Calculated properties

rock-salt barium telluride (space group #225) | HSE06 | high-frequency dielectric constant 5.27 | refractive index n 2.30 | birefringence Δn 0.000 | sub-bandgap reflectance 0.155 | electronic polarizability volume 12.1 Å³ per formula unit [lab value: electronic permittivity 5.66 (rock-salt), refractive index 2.379 (at 656 nm)]
monoclinic Na2Mn(SO4)2·2H2O (space group #14) | HSE06 | high-frequency dielectric constant 2.39 | refractive index n 1.55 | birefringence Δn 0.025 | sub-bandgap reflectance 0.046 | electronic polarizability volume 14.9 Å³ per formula unit [lab value: refractive index 1.553 (at 589 nm, greatest principal value)]
tetragonal Cr4WF12 (space group #139) | r²SCAN+U (remark: has imaginary modes) | largest imaginary phonon frequency -218 cm⁻¹ | maximum phonon frequency 650 cm⁻¹ | ωLO,max at Γ 650 cm⁻¹
PdAl2 (space group Fm-3m) | r2SCAN | λep 0.42 | Σλ_ν/λ for the three lowest phonon branches (ν = 1–3) 54 % | superconducting transition temperature 0.40 K | Tc^aniso 0.41 K | McMillan superconducting critical temperature 0.50 K | superconducting transition temperature from the Allen–Dynes formula 0.51 K
rhombohedral TiS2 (titanium(IV) sulfide) (space group #166) | HSE06 | high-frequency dielectric constant 11.2 | refractive index n 3.35 | birefringence Δn 1.520 | sub-bandgap reflectance 0.292 | electronic polarizability volume 11.0 Å³ per formula unit [lab value: TiS2 (P-3m1): electronic permittivity 13.7 (in the basal plane, infrared reflectivity), refractive index 3.79 (at 589 nm, only one index listed)]
rhombohedral ScAl2CON (space group #166), valence-band holes | HSE06+SOC | Seebeck coefficient at 900 K and a carrier concentration of 1e+18 cm⁻³ 556 μV K⁻¹ | Seebeck coefficient at 900 K and a carrier concentration of 1e+19 cm⁻³ 414 μV K⁻¹ | Seebeck coefficient at 900 K and a carrier concentration of 1e+20 cm⁻³ 216 μV K⁻¹ | Seebeck coefficient at 900 K and a carrier concentration of 1e+21 cm⁻³ 44 μV K⁻¹
orthorhombic CaInBr3 (space group #63), electron transport | HSE06+SOC | largest ratio of power factor to scattering time at 300 K 12 ×10¹⁰ W/(m K² s) | largest ratio of power factor to scattering time at 600 K 28 ×10¹⁰ W/(m K² s) | largest ratio of power factor to scattering time at 900 K 40 ×10¹⁰ W/(m K² s)
triclinic BaPd(IO3)4 (space group #1) | r2SCAN | potential-well depth of the polar phase (upper limit) 30.7 meV/atom | E_nonpolar − E_polar 30.7 meV/atom
Mg6Sn2Si (space group Immm) | r2SCAN | per-axis rms displacement of Mg atoms from equilibrium at 298 K 0.108 Å | per-axis rms displacement of Sn atoms from equilibrium at 298 K 0.090 Å | per-axis rms displacement of Si atoms from equilibrium at 298 K 0.090 Å
monoclinic ZnSnAsP (space group #9) | r2SCAN (remark: without LO-TO splitting) | top zone-centre optical mode 334 cm⁻¹
tetragonal AgZn2AlO4 (space group #121) | r2SCAN | E above hull 91 meV/atom | cohesive energy of the solid 4.41 eV/atom | crystallographic density Dx 5.65 g/cm³
hexagonal Ba3InRuIrO9 (space group #186) | r²SCAN and HSE06 | maximum polar-mode LO frequency ωLO 776 cm⁻¹